Compound; Symmetry; Case; Method; Electronic density of states near the Fermi level (within about 0.2 eV) [states/eV per atom]; Mean Fermi speed [10⁵ m/s]
NiRu2Nb; P4/mmm, No. 123; under biaxial strain of -3.6% in the (100) plane, other dimensions fixed; OFR2; 0.764; 4.570